DFT results

trigonal InGaP2 (P3m1, trigonal), biaxially strained by -2.25% in the (10-10) plane by HSE06@PBE -> calculated minimum direct band gap 1.306 eV [experiment: unstrained Ga0.5In0.5P (alloy, F-43m): band gap 1.9 eV (298 K, direct, random alloy (disordered Ga/In))]
Sb4S3Se3, 2D sheet, in-plane ε_xx = ε_yy = +2% by HSE06 -> calculated minimum direct band gap 1.679 eV
cubic RbAlO2 (Fd-3m, cubic), biaxially strained by +3% in the (110) plane by HSE06@PBE -> calculated minimum direct band gap 4.638 eV
tetragonal Li5ScN2Te (P4/mmm, tetragonal), lattice parameters set to Li5GaN2Te values by HSE06 -> calculated minimum direct band gap 1.229 eV